DFT results

low-density amorphous structure of InGaZnO4 at 5.24 grams per cubic centimetre, O atom (bonded to 1 In and 2 Ga; 2.72 Å from the defect) at an O vacancy holding one H (charge +1; as H on metal; the missing O was bonded to 2 Ga and 1 Zn; nearest metals Ga at 1.7 Å, Zn at 1.8 Å, Ga at 2.8 Å, Zn at 3.4 Å and Ga at 3.7 Å)
functional: LAK on r²SCAN geometries
remark: such values missed their lab check; a learned potential made the glass; the structure isn't a minimum in HSE06; includes a lasting rearrangement of the glass
quadrupole coupling C_Q of ¹⁷O: 5.74 MHz

In-Zn-O in the amorphous phase (In:Zn at. ratio 1:1), O atom (bonded to 1 In and 3 Zn; to 2 In and 2 Zn without the defect; 3.82 Å from the defect) at interstitial H (charge -1; as a hydroxyl; nearest metals Zn at 2.5 Å, Zn at 2.6 Å, Zn at 2.7 Å, In at 2.8 Å and Zn at 3.0 Å)
functional: LAK on r²SCAN geometries
remark: such values missed their lab check; a learned potential made the glass; it may ionize in a larger cell; metals trap two of the electrons, and in HSE06 such forms are almost never as stable as charge +1; includes a lasting rearrangement of the glass
quadrupole coupling C_Q of ¹⁷O: -2.80 MHz

amorphous In-Ga-Zn-O (In:Ga:Zn = 1:2:1), O atom (bonded to 2 In, 1 Ga and 1 Zn; 3.81 Å from the defect) at an O vacancy (charge +2; the missing O was bonded to 2 In and 1 Ga; nearest metals In at 2.4 Å, Ga at 2.6 Å, Ga at 2.8 Å, In at 3.0 Å and Ga at 3.2 Å)
functional: HSE06 on r²SCAN geometries
remark: such values missed their lab check; a learned potential made the glass
quadrupole coupling C_Q of ¹⁷O: 1.09 MHz

In-Ga-O in the amorphous phase (In:Ga at. ratio 3:1), O atom (bonded to 2 In and 1 Ga; 3.20 Å from the defect) at an O vacancy (charge 0; the missing O was bonded to 1 In and 2 Ga; nearest metals Ga at 1.5 Å, In at 1.9 Å, Ga at 2.4 Å, Ga at 2.7 Å and Ga at 3.5 Å)
functional: LAK on r²SCAN geometries
remark: such values missed their lab check; a learned potential made the glass
quadrupole coupling C_Q of ¹⁷O: -4.75 MHz

Ga-Zn-O in the amorphous phase (Ga:Zn at. ratio 5:1), O atom (bonded to 1 Ga and 2 Zn; 3.59 Å from the defect) at interstitial H (charge +1; as a hydroxyl; nearest metals Zn at 2.4 Å, Ga at 2.6 Å, Ga at 2.6 Å, Zn at 2.8 Å and Zn at 2.8 Å)
functional: HSE06 on r²SCAN geometries
remark: such values missed their lab check; a learned potential made the glass
quadrupole coupling C_Q of ¹⁷O: 6.40 MHz

In-Zn-O in the amorphous phase (In:Zn at. ratio 2:1), O atom (bonded to 4 In at 2.13 to 2.38 Å), quenched sample no. 2, free of defects
functional: r2SCAN meta-GGA
remark: such values missed their lab check; a learned potential made the glass
quadrupole coupling C_Q of ¹⁷O: 1.81 MHz
field-gradient asymmetry η: 0.78

amorphous In-Ga-Zn-O (In:Ga:Zn = 1:4:1), O atom (bonded to 2 Ga and 1 Zn; 3.27 Å from the defect) at interstitial H (charge -1; as a hydroxyl; nearest metals Ga at 2.4 Å, Ga at 2.4 Å, Ga at 2.5 Å, In at 2.7 Å and In at 2.9 Å)
functional: r2SCAN meta-GGA
remark: such values missed their lab check; a learned potential made the glass; metals trap two of the electrons, and in HSE06 such forms are almost never as stable as charge +1; includes a lasting rearrangement of the glass
quadrupole coupling C_Q of ¹⁷O: 5.06 MHz
field-gradient asymmetry η: 0.58

amorphous In-Ga-Zn oxide (In:Ga:Zn = 1:1:2), O atom (bonded to 1 Ga and 2 Zn; 2.67 Å from the defect) at an O vacancy holding two H (charge 0; as two H on metals; the missing O was bonded to 1 In and 3 Zn; nearest metals Zn at 1.8 Å, In at 2.1 Å, Zn at 2.1 Å, Zn at 2.6 Å and Zn at 3.5 Å)
functional: LAK on r²SCAN geometries
remark: such values missed their lab check; a learned potential made the glass
quadrupole coupling C_Q of ¹⁷O: 4.47 MHz

In-Ga-O in the amorphous phase (In:Ga at. ratio 1:1), O atom (bonded to 1 In and 2 Ga; 2.83 Å from the defect) at interstitial H (charge +1; as a hydroxyl; nearest metals In at 2.7 Å, Ga at 2.7 Å, In at 2.7 Å, Ga at 2.8 Å and In at 2.9 Å)
functional: HSE06 on r²SCAN geometries
remark: such values missed their lab check; a learned potential made the glass; includes a lasting rearrangement of the glass
quadrupole coupling C_Q of ¹⁷O: 6.89 MHz

amorphous In-Zn oxide (In:Zn = 1:5), O atom (bonded to 3 Zn; to 4 Zn without the defect; 1.61 Å from the defect) at interstitial H (charge -1; as a hydroxyl; nearest metals Zn at 2.3 Å, Zn at 2.3 Å, Zn at 2.6 Å, Zn at 2.7 Å and Zn at 2.9 Å)
functional: HSE06 on r²SCAN geometries
remark: such values missed their lab check; a learned potential made the glass; it may ionize in a larger cell; metals trap two of the electrons, and in HSE06 such forms are almost never as stable as charge +1; the sign means little, as η is near 1
quadrupole coupling C_Q of ¹⁷O: 3.50 MHz

amorphous In-Ga-Zn-O (In:Ga:Zn = 1:3:2), O atom (bonded to 2 Ga and 1 Zn at 1.82 to 2.00 Å), quenched sample no. 3, free of defects
functional: LAK on r²SCAN geometries
remark: such values missed their lab check; a learned potential made the glass
quadrupole coupling C_Q of ¹⁷O: 4.39 MHz

In-Zn-O in the amorphous phase (In:Zn at. ratio 1:3), O atom (bonded to 4 Zn at 1.90 to 2.05 Å), quenched sample no. 1, free of defects
functional: HSE06 on r²SCAN geometries
remark: such values missed their lab check; a learned potential made the glass
quadrupole coupling C_Q of ¹⁷O: -1.03 MHz

amorphous In-Ga-Zn-O (In:Ga:Zn = 4:1:1), O atom (bonded to 3 In and 1 Ga; 2.45 Å from the defect) at an O vacancy holding one H (charge +1; as H on metal; the missing O was bonded to 2 In and 2 Ga; nearest metals Ga at 1.8 Å, Ga at 2.0 Å, In at 2.3 Å, In at 2.4 Å and Ga at 3.4 Å)
functional: HSE06 on r²SCAN geometries
remark: such values missed their lab check; a learned potential made the glass
quadrupole coupling C_Q of ¹⁷O: 3.32 MHz

amorphous In-Ga-Zn-O (In:Ga:Zn = 2:1:3), O atom (bonded to 1 In and 3 Zn; 3.06 Å from the defect) at interstitial H (charge -1; as a hydroxyl; nearest metals Zn at 2.3 Å, Zn at 2.4 Å, Zn at 2.5 Å, In at 2.5 Å and Zn at 2.7 Å)
functional: LAK on r²SCAN geometries
remark: such values missed their lab check; a learned potential made the glass; it may ionize in a larger cell; metals trap two of the electrons, and in HSE06 such forms are almost never as stable as charge +1; includes a lasting rearrangement of the glass; the sign means little, as η is near 1
quadrupole coupling C_Q of ¹⁷O: 1.59 MHz

amorphous In-Ga-Zn oxide (In:Ga:Zn = 3:2:1), O atom (bonded to 1 In, 1 Ga and 1 Zn; 3.90 Å from the defect) at interstitial H (charge -1; as H on metal; nearest metals In at 1.9 Å, In at 1.9 Å, Zn at 2.7 Å, In at 3.2 Å and In at 3.3 Å)
functional: LAK on r²SCAN geometries
remark: such values missed their lab check; a learned potential made the glass; usually not the lowest form at this charge
quadrupole coupling C_Q of ¹⁷O: 4.72 MHz

Ga-Zn-O in the amorphous phase (Ga:Zn at. ratio 1:1), O atom (neighbours Ga at 1.89 Å (which has 5 O), Ga at 1.89 Å (4 O), Ga at 2.00 Å (4 O); 3.71 Å from the defect) at an O vacancy holding two H (charge 0; as two H on metals; the missing O was bonded to 2 Ga and 1 Zn; nearest metals Ga at 1.8 Å, Zn at 1.9 Å, Ga at 2.2 Å, Zn at 3.2 Å and Ga at 3.2 Å)
functional: HSE06 on r²SCAN geometries
remark: such values missed their lab check; a learned potential made the glass
quadrupole coupling C_Q of ¹⁷O: 5.13 MHz
field-gradient asymmetry η: 0.32

amorphous In-Ga-Zn oxide (In:Ga:Zn = 2:1:2), O atom (bonded to 2 In and 2 Zn; 2.99 Å from the defect) at an O vacancy holding one H (charge +1; as H on metal; the missing O was bonded to 1 In, 1 Ga and 1 Zn; nearest metals Ga at 1.6 Å, Zn at 2.0 Å, In at 2.4 Å, Zn at 3.5 Å and Zn at 3.7 Å)
functional: r2SCAN meta-GGA
remark: such values missed their lab check; a learned potential made the glass
quadrupole coupling C_Q of ¹⁷O: -3.21 MHz
field-gradient asymmetry η: 0.28

amorphous Ga-Zn oxide (Ga:Zn = 1:2), O atom (bonded to 1 Ga and 3 Zn; 3.66 Å from the defect) at interstitial H (charge +1; as a hydroxyl; nearest metals Zn at 2.5 Å, Zn at 2.5 Å, Zn at 2.5 Å, Zn at 2.9 Å and Ga at 2.9 Å)
functional: HSE06 on r²SCAN geometries
remark: such values missed their lab check; a learned potential made the glass
quadrupole coupling C_Q of ¹⁷O: 1.89 MHz

amorphous In-Ga-Zn-O (In:Ga:Zn = 3:1:1), O atom (bonded to 3 In at 2.06 to 2.21 Å), quenched sample no. 4, free of defects
functional: LAK on r²SCAN geometries
remark: such values missed their lab check; a learned potential made the glass; the sign means little, as η is near 1
quadrupole coupling C_Q of ¹⁷O: 3.50 MHz

amorphous In-Ga-Zn-O (In:Ga:Zn = 2:1:1), O atom (bonded to 2 In and 2 Zn at 1.89 to 2.19 Å), quenched sample no. 4, free of defects
functional: HSE06 on r²SCAN geometries
remark: such values missed their lab check; a learned potential made the glass
quadrupole coupling C_Q of ¹⁷O: 1.75 MHz

amorphous In-Ga-Zn-O (In:Ga:Zn = 2:2:1), O atom (bonded to 1 In, 1 Ga and 1 Zn; 3.51 Å from the defect) at interstitial H (charge +1; as a hydroxyl; nearest metals In at 2.3 Å, Ga at 2.6 Å, In at 2.6 Å, In at 2.7 Å and Ga at 2.9 Å)
functional: LAK on r²SCAN geometries
remark: such values missed their lab check; a learned potential made the glass
quadrupole coupling C_Q of ¹⁷O: 5.32 MHz

amorphous In-Ga-Zn-O (In:Ga:Zn = 5:1:6), O atom (bonded to 1 In and 3 Zn; 2.79 Å from the defect) at an O vacancy holding one H (charge -1; as H on metal; the missing O was bonded to 1 In, 1 Ga and 2 Zn; nearest metals Zn at 1.9 Å, Ga at 1.9 Å, In at 2.2 Å, Zn at 2.3 Å and Zn at 3.4 Å)
functional: HSE06 on r²SCAN geometries
remark: such values missed their lab check; a learned potential made the glass; it may ionize in a larger cell; metals trap two of the electrons, and in HSE06 such forms are almost never as stable as charge +1
quadrupole coupling C_Q of ¹⁷O: -1.07 MHz

amorphous In-Ga-Zn oxide (In:Ga:Zn = 5:1:3), O atom (bonded to 2 In and 1 Ga at 1.84 to 2.14 Å), defect-free, quenched sample 2
functional: r2SCAN meta-GGA
remark: such values missed their lab check; a learned potential made the glass
quadrupole coupling C_Q of ¹⁷O: 5.37 MHz
field-gradient asymmetry η: 0.53

amorphous In-Ga-Zn oxide (In:Ga:Zn = 3:1:2), O atom (bonded to 1 In and 2 Ga; 3.87 Å from the defect) at interstitial H (charge +1; as a hydroxyl; nearest metals Zn at 2.2 Å, Ga at 2.5 Å, Ga at 2.8 Å, Zn at 2.8 Å and In at 3.0 Å)
functional: HSE06 on r²SCAN geometries
remark: such values missed their lab check; a learned potential made the glass; the sign means little, as η is near 1
quadrupole coupling C_Q of ¹⁷O: -4.95 MHz

amorphous In-Ga-Zn-O (In:Ga:Zn = 2:3:1), O atom (bonded to 2 In and 1 Ga; 3.15 Å from the defect) at an O vacancy (charge 0; the missing O was bonded to 1 In and 2 Ga; nearest metals In at 1.4 Å, Ga at 2.0 Å, Ga at 2.5 Å, Zn at 3.5 Å and Ga at 3.5 Å)
functional: LAK on r²SCAN geometries
remark: such values missed their lab check; a learned potential made the glass
quadrupole coupling C_Q of ¹⁷O: 5.01 MHz

amorphous In-Ga-Zn-O (In:Ga:Zn = 4:2:3), O atom (bonded to 1 In, 1 Ga and 2 Zn; to 2 In and 2 Zn without the defect; 2.65 Å from the defect) at an O vacancy (charge +2; the missing O was bonded to 1 In, 1 Ga and 1 Zn; nearest metals Zn at 2.2 Å, In at 2.2 Å, Ga at 2.3 Å, Zn at 3.3 Å and In at 3.4 Å)
functional: r2SCAN meta-GGA
remark: such values missed their lab check; a learned potential made the glass
quadrupole coupling C_Q of ¹⁷O: 2.63 MHz
field-gradient asymmetry η: 0.82